Computed values

An O atom (bonded to 2 In, 1 Ga and 1 Zn; 3.87 Å from the defect) at an O vacancy holding one H (charge +1; as H on metal; the missing O was bonded to 1 In, 1 Ga and 1 Zn; nearest metals Ga at 1.8 Å, Zn at 2.1 Å, In at 2.4 Å, Zn at 3.0 Å and Ga at 3.5 Å) in glassy InGaZnO<sub>4</sub> was studied in DFT-r2SCAN (remark: such values missed their lab check; a learned potential made the glass; includes a lasting rearrangement of the glass), where its electric quadrupole coupling constant C_Q of the O-17 nucleus equals -2.36 MHz and its EFG asymmetry parameter η equals 0.55.